When the (0001) surface of hexagonal Na3P (P63/mmc) (4.4 Å film) is calculated with HSE03, the ionization energy is 2.8 eV.